Calculations on Cr16Si2Al9 (Fmm2, No. 42) (far pair) with r2SCAN yield a density of states N(E) averaged over approximately E_F ± 0.4 eV of 0.726 states/eV per atom and a pair association energy (negative favors association) of 0.105 eV.

With GAM, we obtain for YbBi2O4I (P4/mmm) a density of states N(E) averaged over approximately E_F ± 0.4 eV of 0.617 states/eV per atom.

Calculations on Ni6InSn (P-6m2, No. 187) with r2SCAN yield a density of states N(E) averaged over approximately E_F ± 0.4 eV of 1.043 states/eV per atom.

With AM05, we obtain for NbMoSi (P-62m) a density of states N(E) averaged over approximately E_F ± 0.4 eV of 0.434 states/eV per atom.

Calculations on ZrTaMo14 (Cmmm) with r2SCAN+SOC yield a density of states N(E) averaged over approximately E_F ± 0.4 eV of 0.523 states/eV per atom.

Calculations on a neutral vacancy on the Zn sublattice (VZn) (site 1 of 4) in Mg3RuZn8 (P3m1, No. 156) (36-atom cell) with r2SCAN yield a density of states N(E) averaged over approximately E_F ± 0.4 eV of 0.264 states/eV per atom.

Calculations on a neutral O vacancy (next to 2 Ni and 1 Te) in Ag3Ni3TeO8 (C2/m) (30-atom cell) with PBEsol yield a density of states N(E) averaged over approximately E_F ± 0.4 eV of 0.377 states/eV per atom, a total spin moment m_s of the cell of 6.004 μB and a highest spin moment of any atom of 1.465 μB.

Calculations on a Ge-on-Al substitution (GeAl) in La2Ir4AlSn3 (P-4m2, No. 115) (1 in 4) with PBEsol yield a density of states N(E) averaged over approximately E_F ± 0.4 eV of 0.608 states/eV per atom.

With HSE06, we obtain for WVO4 (I4_1md, No. 109) a density of states N(E) averaged over approximately E_F ± 0.4 eV of 0.277 states/eV per atom, a G_H of 130.1 GPa, a Hill-averaged Young's modulus of 336.5 GPa, a C11 of 554.5 GPa, a C12 of 121.5 GPa and a C13 of 170.1 GPa.

With EV93, we obtain for a neutral Cu-on-Co antisite (CuCo) in CoNi4Cu3 (P2/m, No. 10) (32-atom cell) a density of states N(E) averaged over approximately E_F ± 0.4 eV of 1.154 states/eV per atom, a spin polarization near E_F of -48.91 %, a total spin moment m_s of the cell of 11.09 μB and a highest spin moment of any atom of 1.787 μB.

Calculations on a Sn-on-In substitution (SnIn) (next to 3 Cu, 3 In and 8 Ni) in Ni5Cu3In4 (P3m1, No. 156) (1 in 12) with PBEsol yield a density of states N(E) averaged over approximately E_F ± 0.4 eV of 0.555 states/eV per atom.

With r2SCAN, we obtain for YPd5Ga (P4/mmm, No. 123) a density of states N(E) averaged over approximately E_F ± 0.4 eV of 0.357 states/eV per atom.